[a learned potential, quasi-harmonic to first order, on a structure that the potential relaxed and DFT didn't] gallium phosphide (GaP): mean linear thermal expansion at 300 K by a learned potential = 4.6 10⁻⁶/K, mean linear thermal expansion from 300 to 1000 K by a learned potential = 5.4 10⁻⁶/K, mean Grüneisen parameter at 300 K by a learned potential = 0.70, thermal pressure coefficient at 300 K by a learned potential = 1.24 MPa/K, thermal expansion along a at 300 K by a learned potential = 4.6 10⁻⁶/K, thermal expansion along b at 300 K by a learned potential = 4.6 10⁻⁶/K [experimental value: linear thermal expansion coefficient = 5.3 10⁻⁶/K (zincblende, single crystal, 300 K, n-type, 1-8e16 cm-3), Grüneisen parameter = 0.76 (high-temperature value, thermal expansion), linear thermal expansion coefficient = 5.3 10⁻⁶/K (cubic)]
[a learned potential, quasi-harmonic to first order, on a structure that the potential relaxed and DFT didn't] rhombohedral CeSrN₂ (#166): mean linear thermal expansion at 300 K by a learned potential = 9.4 10⁻⁶/K, mean linear thermal expansion from 300 to 1000 K by a learned potential = 10.1 10⁻⁶/K, mean Grüneisen parameter at 300 K by a learned potential = 1.67, thermal pressure coefficient at 300 K by a learned potential = 3.59 MPa/K, thermal expansion along a at 300 K by a learned potential = 8.7 10⁻⁶/K, thermal expansion along b at 300 K by a learned potential = 8.7 10⁻⁶/K
[a learned potential, quasi-harmonic to first order, on a structure that the potential relaxed and DFT didn't] orthorhombic WTaB₂ (#38): mean linear thermal expansion at 300 K by a learned potential = 5.4 10⁻⁶/K, mean linear thermal expansion from 300 to 1000 K by a learned potential = 6.4 10⁻⁶/K, mean Grüneisen parameter at 300 K by a learned potential = 1.77, thermal pressure coefficient at 300 K by a learned potential = 5.14 MPa/K, thermal expansion along a at 300 K by a learned potential = 4.6 10⁻⁶/K, thermal expansion along b at 300 K by a learned potential = 6.7 10⁻⁶/K
[a learned potential, quasi-harmonic to first order, on a structure that the potential relaxed and DFT didn't] YAlO3 (Pnma): mean linear thermal expansion at 300 K by a learned potential = 6.5 10⁻⁶/K, mean linear thermal expansion from 300 to 1000 K by a learned potential = 8.3 10⁻⁶/K, mean Grüneisen parameter at 300 K by a learned potential = 1.39, thermal pressure coefficient at 300 K by a learned potential = 4.06 MPa/K, thermal expansion along a at 300 K by a learned potential = 2.7 10⁻⁶/K, thermal expansion along b at 300 K by a learned potential = 8.0 10⁻⁶/K [experimental value: linear thermal expansion coefficient = 9 10⁻⁶/K (perovskite, single crystal)]